Calculated properties

PET-OMat-S (machine-learned potential) predicts that tetragonal TiHfCN (P4/mmm, tetragonal) has a lowest q = 0 optical phonon frequency ν_opt (minus sign if imaginary) of 224.8 cm⁻¹.